Computed values

Cu4ZnZr (F-43m) by r2SCAN+rVV10 → DOS within ~0.2 eV of E_F 0.238 states/eV per atom
NiCoO3 (R-3) by PBEsol+SOC → DOS within ~0.2 eV of E_F 0.446 states/eV per atom, maximum atom-resolved spin moment 0.790 μ_B, maximum absolute m_orb over all atomic sites 0.057 μ_B
NbTiC2 (Pmm2) by r2SCAN+rVV10 → DOS within ~0.2 eV of E_F 0.720 states/eV per atom, mean Fermi speed 2.896 10⁵ m/s
GaAl3 (Pm-3m) by PBEsol → DOS within ~0.2 eV of E_F 0.392 states/eV per atom, mean Fermi speed 12.38 10⁵ m/s, G_H 14.64 GPa, E_VRH 41.24 GPa, elastic stiffness c11 86.44 GPa, elastic stiffness c12 69.38 GPa
CoMnSe2 (P-4m2) by r2SCAN+rVV10 (remark: doubtful: it relaxed to a cell whose proportions differ from the given one's by over 8%) → DOS within ~0.2 eV of E_F 0.670 states/eV per atom, mean Fermi speed 2.435 10⁵ m/s, electron spin polarization in an energy window around E_F -7.55 %, maximum atom-resolved spin moment 4.240 μ_B
BaAgIn2Ge (Imm2) by HSE12s → DOS within ~0.2 eV of E_F 0.223 states/eV per atom
Ti4Ru3Cu (Pmmm) by PBEsol → DOS within ~0.2 eV of E_F 0.624 states/eV per atom, G_H 74.59 GPa, E_VRH 199.8 GPa, isotropic Poisson ratio (VRH) 0.340, isotropic aggregate V_P 6.111 km/s, aggregate shear-wave velocity V_S 3.012 km/s
AlGaHf (Pmma) by PBEsol → DOS within ~0.2 eV of E_F 0.451 states/eV per atom
PtCaGeSi2 (I4mm), lattice fixed to that of CaNiGeSi2 by LDA → DOS within ~0.2 eV of E_F 0.237 states/eV per atom
In4Cu3Ti (P4/mmm) by r2SCAN → DOS within ~0.2 eV of E_F 0.497 states/eV per atom
SnAlLa (P-6m2) by AM05+SOC → DOS within ~0.2 eV of E_F 0.212 states/eV per atom
Nb2V2CN3 (Amm2) by HISS → DOS within ~0.2 eV of E_F 0.420 states/eV per atom
In2GaZnAu4Ba2 (C222) by HSE12s → DOS within ~0.2 eV of E_F 0.502 states/eV per atom
RuSi2 (P4/mmm) by PBEsol → DOS within ~0.2 eV of E_F 0.277 states/eV per atom, mean Fermi speed 4.331 10⁵ m/s
Nb2IrPt5 (I4/mmm), -3% uniaxial strain along [100] by HSE12s → DOS within ~0.2 eV of E_F 0.673 states/eV per atom, E(ε) − E(0) 16.47 meV/atom, applied uniaxial stress (σ > 0 for tension) -12.77 GPa
B2 PtAl (Pm-3m) by BEEF-vdW → DOS within ~0.2 eV of E_F 0.329 states/eV per atom, mean Fermi speed 10.33 10⁵ m/s
Bi2O2Te (I4/mmm), (110) in-plane biaxial strain of -0.8% by LDA (VWN) → DOS within ~0.2 eV of E_F 0.064 states/eV per atom
NiAg2Co3 (C2/m) by LDA → DOS within ~0.2 eV of E_F 1.017 states/eV per atom, electron spin polarization in an energy window around E_F -66.65 %, maximum atom-resolved spin moment 1.712 μ_B
Zr6IrPd (I4/mmm), on the lattice of Ti6IrPd by r2SCAN+SOC → DOS within ~0.2 eV of E_F 0.686 states/eV per atom
alpha-Sn by rSCAN → DOS within ~0.2 eV of E_F 0.032 states/eV per atom
Ru3V (Pm-3m) by r2SCAN → DOS within ~0.2 eV of E_F 1.093 states/eV per atom, mean Fermi speed 4.540 10⁵ m/s, direction-averaged Drude plasma frequency 7.859 eV, (ρλ)_avg over directions 4.736 10⁻¹⁶ Ω m²
Ga2ZnTi (P4/mmm) by r2SCAN → DOS within ~0.2 eV of E_F 0.260 states/eV per atom, mean Fermi speed 7.215 10⁵ m/s, direction-averaged Drude plasma frequency 5.320 eV, unscreened plasma energy in the basal plane 5.235 eV, intraband plasma frequency ω_p (E ∥ c) 5.485 eV, (ρλ)_avg over directions 14.46 10⁻¹⁶ Ω m²
Pt3CaB (P4mm) by HSE06 → DOS within ~0.2 eV of E_F 0.274 states/eV per atom
Ti2HfCN2 (Imm2) by HSE03 → DOS within ~0.2 eV of E_F 0.299 states/eV per atom